DFT results

Crystal  Case  Method  Remark  I 3d5/2 BE shift, initial-state part (adsorbate-free surface WF added, reference: I bonded to Si in gas-phase SiI₄) [eV]
CoSi₂(111) without adsorbates, its outer trilayer consisting of one Co plane between two Si planes  I atom (bonded to Si) of intact adsorbed SiI4, surface concentration Γ = 0.91 nm⁻²  r²SCAN ΔSCF on r²SCAN+rVV10 geometries  not checked against measurements; at best metastable, as a reacted form is lower  0.54